DFT results

[r²SCAN] 4H-SiC, Be-F pair (Be_Si–F_C), 4H stacking, q = -1, on lattice sites C (4 × Si, d = 1.89 Å) and Si (4 × C, d = 1.89–1.90 Å) (remark: such values missed their lab check): initial-state C 1s binding-energy shift from the perfect crystal (mean over 2 atoms 2.1 Å from the defect's centre) = -1.34 eV, initial-state C 1s binding-energy shift from the perfect crystal (one atom 2.5 Å from the defect's centre) = -1.03 eV, initial-state C 1s binding-energy shift from the perfect crystal (mean over 2 atoms 3.1 Å from the defect's centre) = -0.39 eV